{"compound": "SrBr2·6H2O", "space_group": "P321", "method": "r2SCAN+rVV10 and r2SCAN", "remark": "signs depend on the cell's orientation", "piezoelectric strain coefficient (d11) [pC/N]": 0.3, "piezoelectric strain coefficient (d14) [pC/N]": -2.9}
{"compound": "BaCuFeF7", "space_group": "Cc, No. 9", "method": "r2SCAN+U and HSE06", "remark": "signs depend on the cell's orientation", "piezoelectric strain coefficient (d31) [pC/N]": 2.3, "piezoelectric strain coefficient (d32) [pC/N]": 3.6, "piezoelectric strain coefficient (d33) [pC/N]": -7.9, "piezoelectric strain coefficient (d35) [pC/N]": 2.6}
{"compound": "In2S3", "space_group": "Cc, No. 9", "method": "r2SCAN+rVV10 and r2SCAN", "remark": "signs depend on the cell's orientation", "piezoelectric strain coefficient (d31) [pC/N]": -2.2, "piezoelectric strain coefficient (d32) [pC/N]": -1.6, "piezoelectric strain coefficient (d33) [pC/N]": 4.8, "piezoelectric strain coefficient (d35) [pC/N]": 3.3}
{"compound": "PON", "space_group": "I212121", "method": "r²SCAN", "remark": "signs depend on the cell's orientation", "piezoelectric strain coefficient (d14) [pC/N]": -1.2, "piezoelectric strain coefficient (d25) [pC/N]": -2.1, "piezoelectric strain coefficient (d36) [pC/N]": -8.0}
{"compound": "CaHfV2O8", "space_group": "I-4m2, No. 119", "method": "r²SCAN", "remark": "signs depend on the cell's orientation", "piezoelectric strain coefficient (d15) [pC/N]": 0.3, "piezoelectric strain coefficient (d31) [pC/N]": -1.0}
{"compound": "ZnBeO2", "space_group": "I-42d", "method": "r²SCAN", "remark": "signs depend on the cell's orientation", "piezoelectric strain coefficient (d14) [pC/N]": 3.9, "piezoelectric strain coefficient (d36) [pC/N]": 5.7}
{"compound": "LiBeN2H5F4", "space_group": "Pna2_1, No. 33", "method": "r²SCAN", "remark": "signs depend on the cell's orientation", "piezoelectric strain coefficient (d15) [pC/N]": 0.6, "piezoelectric strain coefficient (d24) [pC/N]": -1.3, "piezoelectric strain coefficient (d31) [pC/N]": -6.3, "piezoelectric strain coefficient (d32) [pC/N]": -6.9, "piezoelectric strain coefficient (d33) [pC/N]": 11.1}
{"compound": "BaNdCuO2(BO3)", "space_group": "P4bm, No. 100", "method": "r2SCAN and HSE06", "remark": "signs depend on the cell's orientation", "piezoelectric strain coefficient (d15) [pC/N]": 5.0, "piezoelectric strain coefficient (d31) [pC/N]": -1.1, "piezoelectric strain coefficient (d33) [pC/N]": 9.8}
{"compound": "BaPt2S3", "space_group": "P4_12_12, No. 92", "method": "r²SCAN", "remark": "signs depend on the cell's orientation", "piezoelectric strain coefficient (d14) [pC/N]": -0.1}
{"compound": "BaSrCu2S2F2", "space_group": "P4mm", "method": "r²SCAN", "remark": "signs depend on the cell's orientation", "piezoelectric strain coefficient (d15) [pC/N]": -4.1, "piezoelectric strain coefficient (d31) [pC/N]": -1.7, "piezoelectric strain coefficient (d33) [pC/N]": 1.4}
{"compound": "BaNiIrO6", "space_group": "P312, No. 149", "method": "r2SCAN+U and HSE06", "remark": "signs depend on the cell's orientation", "piezoelectric strain coefficient (d14) [pC/N]": -9.5, "piezoelectric strain coefficient (d22) [pC/N]": -2.4}
{"compound": "MnAl2Se2S2", "space_group": "C2, No. 5", "method": "r2SCAN and HSE06", "remark": "signs depend on the cell's orientation", "piezoelectric strain coefficient (d34) [pC/N]": 3.1, "piezoelectric strain coefficient (d36) [pC/N]": -0.4}
{"compound": "GaGeAsSe", "space_group": "P3m1, No. 156", "method": "r2SCAN+rVV10 and r2SCAN", "remark": "signs depend on the cell's orientation", "piezoelectric strain coefficient (d15) [pC/N]": 3.2, "piezoelectric strain coefficient (d22) [pC/N]": 0.9, "piezoelectric strain coefficient (d31) [pC/N]": 1.0, "piezoelectric strain coefficient (d33) [pC/N]": -0.7}
{"compound": "Y3NiAlS7", "space_group": "P6_3, No. 173", "method": "r2SCAN and HSE06", "remark": "signs depend on the cell's orientation", "piezoelectric strain coefficient (d14) [pC/N]": 0.3, "piezoelectric strain coefficient (d15) [pC/N]": 2.5, "piezoelectric strain coefficient (d31) [pC/N]": 2.6, "piezoelectric strain coefficient (d33) [pC/N]": -9.7}
{"compound": "AgIn3Se5", "space_group": "P1, No. 1", "method": "r2SCAN+rVV10 and r2SCAN", "remark": "signs depend on the cell's orientation", "piezoelectric strain coefficient (d11) [pC/N]": 3.6, "piezoelectric strain coefficient (d12) [pC/N]": 0.9, "piezoelectric strain coefficient (d13) [pC/N]": -4.3, "piezoelectric strain coefficient (d14) [pC/N]": -8.0, "piezoelectric strain coefficient (d15) [pC/N]": 1.8, "piezoelectric strain coefficient (d16) [pC/N]": 0.5}
{"compound": "BaYGe4N7", "space_group": "P63mc", "method": "r²SCAN", "remark": "signs depend on the cell's orientation", "piezoelectric strain coefficient (d15) [pC/N]": -0.4, "piezoelectric strain coefficient (d31) [pC/N]": -1.0, "piezoelectric strain coefficient (d33) [pC/N]": 1.7}
{"compound": "BaPdTe", "space_group": "I41md", "method": "r2SCAN+rVV10 and r2SCAN", "remark": "signs depend on the cell's orientation", "piezoelectric strain coefficient (d15) [pC/N]": 11.7, "piezoelectric strain coefficient (d31) [pC/N]": 3.5, "piezoelectric strain coefficient (d33) [pC/N]": -6.3}
{"compound": "La4Ga6O15", "space_group": "Ima2, No. 46", "method": "r²SCAN", "remark": "signs depend on the cell's orientation", "piezoelectric strain coefficient (d15) [pC/N]": 25.8, "piezoelectric strain coefficient (d24) [pC/N]": 1.4, "piezoelectric strain coefficient (d31) [pC/N]": 0.5, "piezoelectric strain coefficient (d32) [pC/N]": -1.6, "piezoelectric strain coefficient (d33) [pC/N]": 0.0}
{"compound": "BaCrAsO6", "space_group": "P312, No. 149", "method": "r2SCAN+U and HSE06", "remark": "signs depend on the cell's orientation", "piezoelectric strain coefficient (d14) [pC/N]": -0.3, "piezoelectric strain coefficient (d22) [pC/N]": -0.6}
{"compound": "Al5C3N", "space_group": "P63mc", "method": "r²SCAN", "remark": "signs depend on the cell's orientation", "piezoelectric strain coefficient (d15) [pC/N]": 0.1, "piezoelectric strain coefficient (d31) [pC/N]": 0.3, "piezoelectric strain coefficient (d33) [pC/N]": -1.3}
{"compound": "monoclinic BaMo2TeO9", "method": "r²SCAN", "remark": "signs depend on the cell's orientation", "piezoelectric strain coefficient (d14) [pC/N]": 18.9, "piezoelectric strain coefficient (d16) [pC/N]": 39.9, "piezoelectric strain coefficient (d21) [pC/N]": -0.2, "piezoelectric strain coefficient (d22) [pC/N]": 10.1, "piezoelectric strain coefficient (d23) [pC/N]": -0.8, "piezoelectric strain coefficient (d25) [pC/N]": 1.2}
{"compound": "SrAlON", "space_group": "Pca2_1, No. 29", "method": "r²SCAN", "remark": "signs depend on the cell's orientation", "piezoelectric strain coefficient (d15) [pC/N]": -5.2, "piezoelectric strain coefficient (d24) [pC/N]": -7.9, "piezoelectric strain coefficient (d31) [pC/N]": -3.5, "piezoelectric strain coefficient (d32) [pC/N]": -3.9, "piezoelectric strain coefficient (d33) [pC/N]": 4.9}
{"compound": "Bi2MgTiO6", "space_group": "R3, No. 146", "method": "r²SCAN", "remark": "signs depend on the cell's orientation", "piezoelectric strain coefficient (d11) [pC/N]": -5.3, "piezoelectric strain coefficient (d14) [pC/N]": 43.7, "piezoelectric strain coefficient (d15) [pC/N]": 145, "piezoelectric strain coefficient (d22) [pC/N]": 56.7, "piezoelectric strain coefficient (d31) [pC/N]": 5.2, "piezoelectric strain coefficient (d33) [pC/N]": 19.1}
{"compound": "Sn3GeO5", "space_group": "P2_1, No. 4", "method": "r²SCAN", "remark": "signs depend on the cell's orientation", "piezoelectric strain coefficient (d14) [pC/N]": -16.9, "piezoelectric strain coefficient (d16) [pC/N]": 4.8, "piezoelectric strain coefficient (d21) [pC/N]": 3.8, "piezoelectric strain coefficient (d22) [pC/N]": -3.5, "piezoelectric strain coefficient (d23) [pC/N]": 1.3, "piezoelectric strain coefficient (d25) [pC/N]": 0.4}
{"compound": "COS", "space_group": "R3m, No. 160", "method": "r2SCAN+rVV10 and r2SCAN", "remark": "signs depend on the cell's orientation", "piezoelectric strain coefficient (d15) [pC/N]": 2.5, "piezoelectric strain coefficient (d22) [pC/N]": 3.7, "piezoelectric strain coefficient (d31) [pC/N]": 1.0, "piezoelectric strain coefficient (d33) [pC/N]": 8.0}
{"compound": "ZnGeP2", "space_group": "P-4m2", "method": "r²SCAN", "remark": "signs depend on the cell's orientation", "piezoelectric strain coefficient (d15) [pC/N]": 2.1, "piezoelectric strain coefficient (d31) [pC/N]": 0.0}
{"compound": "Zn3In2Te6", "space_group": "R3, No. 146", "method": "r2SCAN+rVV10 and r2SCAN", "remark": "signs depend on the cell's orientation", "piezoelectric strain coefficient (d11) [pC/N]": 2.8, "piezoelectric strain coefficient (d14) [pC/N]": 1.0, "piezoelectric strain coefficient (d15) [pC/N]": -5.6, "piezoelectric strain coefficient (d22) [pC/N]": 0.1, "piezoelectric strain coefficient (d31) [pC/N]": -0.6, "piezoelectric strain coefficient (d33) [pC/N]": 0.5}
{"compound": "La3CuSiSe7", "space_group": "P63", "method": "r2SCAN+rVV10 and r2SCAN", "remark": "signs depend on the cell's orientation", "piezoelectric strain coefficient (d14) [pC/N]": -1.2, "piezoelectric strain coefficient (d15) [pC/N]": -6.6, "piezoelectric strain coefficient (d31) [pC/N]": -6.1, "piezoelectric strain coefficient (d33) [pC/N]": 10.5}
{"compound": "Ag3AuSe2", "space_group": "R32, No. 155", "method": "r²SCAN", "remark": "signs depend on the cell's orientation", "piezoelectric strain coefficient (d11) [pC/N]": 13.5, "piezoelectric strain coefficient (d14) [pC/N]": -13.6}
{"compound": "CaGeSeO6", "space_group": "P312, No. 149", "method": "r²SCAN", "remark": "signs depend on the cell's orientation", "piezoelectric strain coefficient (d14) [pC/N]": -0.5, "piezoelectric strain coefficient (d22) [pC/N]": 0.7}
{"compound": "TaMoO4", "space_group": "I41md", "method": "r2SCAN+U and HSE06", "remark": "signs depend on the cell's orientation", "piezoelectric strain coefficient (d15) [pC/N]": 7.5, "piezoelectric strain coefficient (d31) [pC/N]": 4.5, "piezoelectric strain coefficient (d33) [pC/N]": -14.8}
{"compound": "BeSiAsP", "space_group": "I2_12_12_1, No. 24", "method": "r²SCAN", "remark": "signs depend on the cell's orientation", "piezoelectric strain coefficient (d14) [pC/N]": -2.1, "piezoelectric strain coefficient (d25) [pC/N]": -2.2, "piezoelectric strain coefficient (d36) [pC/N]": -1.9}